{"compound": "boron replacing a dangling-bond silicon atom back-bonded to three silicon atoms close to the Si(001)–HfO₂ interface", "system": "bottom interface Si(001)/HfO₂, no. 2, 0.7 Å on the Si side", "method": "TASK", "remark": "one site in one model; shallow levels aren't counted", "stable charge with the Fermi level at the VBM of Si [e]": 0.00, "stable charge with the Fermi level at the CBM of Si [e]": -1}
{"compound": "near-interface V_O–H complex for HfO₂/SiO₂ on Si(001)", "system": "d = 0.1 Å from interface 1 (upper Si(001)/a-SiO₂ interface) into amorphous SiO₂", "method": "hybrid DFT (HSE06)", "remark": "one site in one model; shallow levels aren't counted", "stable charge with the Fermi level at the VBM of Si [e]": 1, "stable charge with the Fermi level at the CBM of Si [e]": -1}